{"formula": "calcium iridate", "sg": "Pnma, no. 62", "xc": "r2SCAN", "density [g/cm³]": 8.15, "energy above competing phases [meV/atom]": 39, "cohesive energy [eV/atom]": 5.41, "states at Fermi level [per eV per atom]": 0.32}
{"formula": "InSbO4·H2O", "sg": "P-1", "xc": "r2SCAN", "density [g/cm³]": 4.78, "energy above competing phases [meV/atom]": 164, "cohesive energy [eV/atom]": 3.95}
{"formula": "HgNa2GeSe4", "sg": "I-42m, no. 121", "xc": "r2SCAN", "density [g/cm³]": 5.35, "energy above competing phases [meV/atom]": 26, "cohesive energy [eV/atom]": 2.79}
{"formula": "bixbyite indium sesquioxide", "sg": "Ia-3, no. 206", "xc": "r2SCAN", "density [g/cm³]": 7.04, "energy above competing phases [meV/atom]": -519, "cohesive energy [eV/atom]": 4.51, "measured": "density 7.18 g/cm³ (bcc), cohesive energy 4.46 eV per atom (heats of formation)"}
{"formula": "ilmenite-type zinc metastannate", "sg": "R-3, no. 148", "xc": "r2SCAN", "density [g/cm³]": 6.76, "cohesive energy [eV/atom]": 4.37}
{"formula": "KLi2O3H3", "sg": "Cmcm, no. 63", "xc": "r²SCAN+rVV10", "density [g/cm³]": 1.98, "energy above competing phases [meV/atom]": 26, "cohesive energy [eV/atom]": 3.80}
{"formula": "PbCaTe2", "sg": "R-3m, no. 166", "xc": "r²SCAN+rVV10", "density [g/cm³]": 6.25, "energy above competing phases [meV/atom]": 25, "cohesive energy [eV/atom]": 3.76}
{"formula": "AgLi2F5", "sg": "C2/c, no. 15", "xc": "r2SCAN", "density [g/cm³]": 3.84, "energy above competing phases [meV/atom]": 52, "cohesive energy [eV/atom]": 3.44}
{"formula": "InBiS2", "sg": "P21/m, no. 11", "xc": "HSE06", "density [g/cm³]": 6.08}
{"formula": "CuCd2GaTe4", "sg": "I-42m", "xc": "r²SCAN+rVV10", "density [g/cm³]": 5.90, "energy above competing phases [meV/atom]": 24, "cohesive energy [eV/atom]": 2.87}
{"formula": "Sn2Na2Se3", "sg": "I213, no. 199", "xc": "r²SCAN+rVV10", "density [g/cm³]": 4.68, "cohesive energy [eV/atom]": 3.25}
{"formula": "Sb2TeI", "sg": "R-3m, no. 166", "xc": "r²SCAN+rVV10", "density [g/cm³]": 5.76, "energy above competing phases [meV/atom]": 25, "cohesive energy [eV/atom]": 2.56}
{"formula": "MoZnN2", "sg": "P63mc, no. 186", "xc": "r2SCAN", "density [g/cm³]": 7.45, "energy above competing phases [meV/atom]": 9}
{"formula": "cubic rubidium selenide", "xc": "r2SCAN", "density [g/cm³]": 3.18, "energy above competing phases [meV/atom]": -180, "cohesive energy [eV/atom]": 2.60, "measured": "density 3.22 g/cm³, cohesive energy 2.78 eV per atom (heats of formation)"}
{"formula": "TiP2", "sg": "Pnma", "xc": "r2SCAN", "density [g/cm³]": 4.28, "cohesive energy [eV/atom]": 4.70, "states at Fermi level [per eV per atom]": 0.20, "measured": "TiP2 (phase not stated): density 4.272 g/cm³ (X-ray)"}
{"formula": "TCNE", "sg": "P21/c, no. 14", "xc": "r²SCAN+D4", "density [g/cm³]": 1.40, "energy above competing phases [meV/atom]": 670}
{"formula": "chalcopyrite lithium indium sulfide", "xc": "r²SCAN+rVV10", "density [g/cm³]": 3.44, "cohesive energy [eV/atom]": 3.73, "measured": "LiInS2 (orthorhombic, Pna21): density 3.54 g/cm³"}
{"formula": "Al3Ni2Sc3", "sg": "P-62m, no. 189", "xc": "r2SCAN", "density [g/cm³]": 4.06, "cohesive energy [eV/atom]": 4.54, "states at Fermi level [per eV per atom]": 0.59}
{"formula": "ZnTa4B", "sg": "P4/mcc, no. 124", "xc": "r2SCAN", "density [g/cm³]": 14.72, "energy above competing phases [meV/atom]": 10, "cohesive energy [eV/atom]": 6.93, "states at Fermi level [per eV per atom]": 0.49}
{"formula": "silver hexafluorotantalate", "sg": "R-3, no. 148", "xc": "r²SCAN+rVV10", "density [g/cm³]": 5.52, "energy above competing phases [meV/atom]": 13, "cohesive energy [eV/atom]": 5.06}
{"formula": "CeB2C", "sg": "R-3m, no. 166", "case": "non-spin-polarized", "xc": "r2SCAN", "density [g/cm³]": 6.09, "cohesive energy [eV/atom]": 6.59, "states at Fermi level [per eV per atom]": 0.416}
{"formula": "BeCaO2", "sg": "I-42d, no. 122", "xc": "r2SCAN", "density [g/cm³]": 3.33, "energy above competing phases [meV/atom]": 186, "cohesive energy [eV/atom]": 5.79}
{"formula": "InRu3V2", "sg": "P-3m1, no. 164", "xc": "r2SCAN", "density [g/cm³]": 9.99, "energy above competing phases [meV/atom]": 71, "cohesive energy [eV/atom]": 5.34, "states at Fermi level [per eV per atom]": 0.72}
{"formula": "Fe2Dy3Si3", "sg": "Cmcm, no. 63", "xc": "r2SCAN", "density [g/cm³]": 7.59, "energy above competing phases [meV/atom]": 34, "states at Fermi level [per eV per atom]": 0.60}
{"formula": "WCrTe4", "sg": "P-6m2, no. 187", "xc": "r²SCAN+rVV10", "density [g/cm³]": 7.81, "energy above competing phases [meV/atom]": 102, "cohesive energy [eV/atom]": 3.84, "states at Fermi level [per eV per atom]": 0.16}
{"formula": "Nb2FeB2", "sg": "P4/mbm", "xc": "r2SCAN", "density [g/cm³]": 7.65, "energy above competing phases [meV/atom]": 18, "cohesive energy [eV/atom]": 6.63, "states at Fermi level [per eV per atom]": 0.32}
{"formula": "AlSrIO6", "sg": "P-31c, no. 163", "xc": "r2SCAN", "density [g/cm³]": 4.71, "energy above competing phases [meV/atom]": -64, "cohesive energy [eV/atom]": 4.59}
{"formula": "AlMgLa3SrO8", "sg": "Amm2, no. 38", "xc": "r2SCAN", "density [g/cm³]": 6.17, "energy above competing phases [meV/atom]": 5, "cohesive energy [eV/atom]": 6.43}
{"formula": "ThBN", "sg": "Cmcm", "xc": "r2SCAN", "density [g/cm³]": 10.56, "energy above competing phases [meV/atom]": 1, "cohesive energy [eV/atom]": 6.98, "states at Fermi level [per eV per atom]": 0.27}
{"formula": "CoAsP", "sg": "P21/c, no. 14", "xc": "r2SCAN", "density [g/cm³]": 6.46, "energy above competing phases [meV/atom]": -1, "cohesive energy [eV/atom]": 4.07}
{"formula": "cobalt dioxide", "sg": "I4/m, no. 87", "xc": "r2SCAN", "density [g/cm³]": 4.86, "energy above competing phases [meV/atom]": 30, "cohesive energy [eV/atom]": 4.52}
{"formula": "VBaOF4", "sg": "Fdd2, no. 43", "xc": "r²SCAN+U", "density [g/cm³]": 4.65, "energy above competing phases [meV/atom]": 15}